First-principles data

PBE0-D3(BJ)//ωB97X-D3(BJ) predicts that gaseous Mo(cod) (name: (1,5-cyclooctadiene)molybdenum) (remark: not checked against measurements) has a vertical ionization energy of 6.31 eV and a vertical electron affinity of 0.44 eV.
B2GP-PLYP-D3(BJ)//ωB97X-D3(BJ) gives gaseous Hdmamp (name: 1-dimethylamino-2-methyl-2-propanol) a vertical ionization energy of 8.51 eV and an AIE of 7.41 eV.